DFT results

compound & space group & system & method & remark & result \\
\hline
PbCdZn4BeIn8Se20 & P1 & interstitial Ag & r2SCAN+rVV10 & - & binding energy of one added Ag atom -0.01 eV; volume that one added Ag atom takes up 33.8 Å³; change of the cell's net moment with one Ag atom added 0.99 μB \\
germanium(IV) oxide & P2/m, no. 10 & interstitial silver & r2SCAN & may include the filling of a band & binding energy of one added Ag atom -0.24 eV \\
Mg10GeTe12 & P3 & interstitial Ag & r2SCAN & in a cell of 23 atoms, may include the filling of a band & binding energy of one added Ag atom 0.19 eV \\
TiGaF$_{7}$ & Imma, no. 74 & interstitial silver & r2SCAN & may include the filling of a band & binding energy of one added Ag atom -0.75 eV \\
SnHg$_{2}$S$_{4}$ & I$\bar{4}$, no. 82 & interstitial silver & r2SCAN+rVV10 & may include the filling of a band & binding energy of one added Ag atom -0.56 eV \\
Mg22SnTe24 & P1 & interstitial Ag & r2SCAN+rVV10 & may include the filling of a band & binding energy of one added Ag atom 0.37 eV \\
SnIn$_{4}$Se$_{2}$S$_{6}$ & Cm, no. 8 & interstitial silver & r2SCAN+rVV10 & may include the filling of a band & binding energy of one added Ag atom 0.17 eV \\
Be$_{4}$CdTe$_{5}$ & I$\bar{4}$m2, no. 119 & interstitial silver & r2SCAN+rVV10 & - & binding energy of one added Ag atom -2.50 eV; volume that one added Ag atom takes up 13.2 Å³; change of the cell's net moment with one Ag atom added 1 μB \\